Computed values

r²SCAN predicts that Cs2Ta3IO12 (P4332) has a mean atomic volume of 15.6 Å³ per atom.